Computed values

Si(100)-(2×1) slab fully Cl-capped at the dimers, one Cl per dimer atom, etch step (*Ge)2SiCl2 + Cl2(g) → (*Ge)SiCl3 + *GeCl (Cl2 breaking the Si-Ge back bond; once the site has reacted with 1 Cl2; Ge in place of two of the site's Si neighbours), 1.18 nm² surface cell / transition-state theory on r2SCAN+rVV10 (remark: this method missed its lab check on barriers; a lower path may exist; includes the strain of a crowded layer) / log10 of the rate of passing over the activation barrier in s⁻¹ per available site, gas reactant at 1 Torr, 25 °C: -4.6 / log10 of the rate of passing over the activation barrier in s⁻¹ per available site, gas reactant at 1 Torr, 250 °C: -1.6 / log10 of the rate of passing over the activation barrier in s⁻¹ per available site, gas reactant at 1 Torr, 600 °C: 0.1 / log10 k (k in s⁻¹) at 25 °C, starting from the adsorbed state: 2.4 / log10 k (k in s⁻¹) at 250 °C, starting from the adsorbed state: 6.2
Ge dangling bond (O_3≡Ge•) near the nitrided GeO2/Ge(001) interface, a-GeO2 side of interface 1, d = 5.1 Å / HSE06 (remark: one site in one model; this method missed its lab check) / Fermi energy relative to the Ge VBM at which charge states 0 and -1 are equally stable: 0.42 eV